Calculated properties

| compound | space group | theory | remark | result |
|---|---|---|---|---|
| CoGe(001) (C2/m)/YCuO2(10-10) (P6_3/mmc) | - | r2SCAN+rVV10 with HSE06 band edges | this method failed a lab check: a barrier's change between two metals on one substrate | Schottky barrier to the conduction band 1.96 eV; Schottky barrier to the valence band 1.97 eV |
| ScNiBi(110) (F-43m) on a PrN(100) (Fm-3m) substrate | - | r2SCAN+rVV10 | - | ideal work of separation 1.25 J m⁻²; minimum interfacial distance 1.89 Å; dipole-induced potential shift at the interface 1.29 eV |
| W(110) (Im-3m) on a Ti2N(110) (P4_2/mnm) substrate | - | r2SCAN+rVV10 | - | ideal work of separation 4.19 J m⁻²; minimum interfacial distance 2.45 Å; contact potential difference 1.56 eV |
| Ba3TiS5(001) (I4/mcm)/InP(100) (F-43m) heterojunction | - | r2SCAN+rVV10 with HSE06 band edges | - | VBO (Ba3TiS5 relative to InP) 0.461 eV; CBO (Ba3TiS5 relative to InP) 1.28 eV |
| tetragonal HfCuSiAs | P4/nmm | r2SCAN meta-GGA | - | volume per atom 15.9 Å³/atom |
| Au(111) (Fm-3m) on a MgWO4(010) (P2/c) substrate | - | r2SCAN+rVV10 | this method failed a lab check: work of separation | ideal work of separation 0.521 J m⁻² |
| Sr(001) on Al-ended Ti3AlC2(0001) (312 MAX structure) | - | r2SCAN+rVV10 | - | ideal work of separation 1.17 J m⁻²; work of adhesion W_ad (at most 2γ_metal) 0.837 J m⁻²; contact angle 0 degrees; vertical distance across the interface 2.70 Å |
| In0.5625Al0.4375As/In0.5625Ga0.4375As on InP(001) | - | HSE06 + SOC | - | CBO (In0.5625Ga0.4375As relative to In0.5625Al0.4375As) -0.456 eV; VBO (In0.5625Al0.4375As relative to In0.5625Ga0.4375As) -0.236 eV; calculated band gap E_g of In0.5625Al0.4375As 1.29 eV; calculated band gap E_g of In0.5625Ga0.4375As 0.601 eV |
| Pt2Ge(11-21) (P-62m) on a KAgO(101) (I4/mmm) substrate | - | r2SCAN+rVV10 | this method failed a lab check: work of separation | ideal work of separation 1.30 J m⁻² |
| film of TiN(001) on Al-terminated Nb2AlC(0001) | - | r2SCAN+rVV10 | - | ideal work of separation 1.81 J m⁻²; work of adhesion W_ad (at most 2γ_metal) 1.81 J m⁻²; contact angle 89.2 degrees; vertical distance across the interface 2.11 Å |
| Al(111) (Fm-3m) on a ZnGeO3(0001) (R-3) substrate, lattice match 2 | - | r2SCAN+rVV10 | - | minimum interfacial distance 1.86 Å; dipole-induced potential shift at the interface 0.0803 eV |
| Pm-3m KMgH3(100) on Fm-3m LiF(100) | - | r2SCAN+rVV10 with HSE06 band edges | - | VBO (KMgH3 relative to LiF) 4.56 eV; CBO (KMgH3 relative to LiF) -3.68 eV |
| Mo(110) (Im-3m) on a Pd(110) (Fm-3m) substrate | - | r2SCAN+rVV10 | - | ideal work of separation 4.80 J m⁻²; minimum interfacial distance 2.53 Å; contact potential difference -0.230 eV |
| PbSb2O6(11-20) (P-31m) on an InSe(0001) (P-6m2) substrate | - | r2SCAN+rVV10 | - | ideal work of separation 0.258 J m⁻²; minimum interfacial distance 2.96 Å; dipole-induced potential shift at the interface 0.226 eV |
| ZnO(11-20) (P6_3mc) on a BeAl2O4(101) (Pnma) substrate | - | r2SCAN+rVV10 | - | ideal work of separation 1.66 J m⁻²; minimum interfacial distance 1.52 Å; dipole-induced potential shift at the interface 0.687 eV |
| Fddd Sc2Te3(001) on P3221 SiO2(01-11) | - | r2SCAN+rVV10 with HSE06 band edges | - | VBO (Sc2Te3 relative to SiO2) 4.91 eV; CBO (Sc2Te3 relative to SiO2) -2.63 eV |